DFT results

An O atom (bonded to 1 Ga and 2 Zn; 2.83 Å from the defect) at an O vacancy holding one H (charge +1; as H on metal; the missing O was bonded to 1 Ga and 2 Zn; nearest metals Zn at 2.1 Å, Ga at 2.2 Å, Zn at 2.5 Å, Zn at 3.3 Å and Ga at 3.8 Å) in underdense amorphous InGaZnO4 of density 5.53 g/cm³ was studied in DFT (r2SCAN) (remark: such values missed their lab check; a learned potential made the glass; includes a lasting rearrangement of the glass), where its ¹⁷O NMR quadrupolar coupling parameter C_Q equals 4.22 MHz and its quadrupole asymmetry parameter η equals 0.55.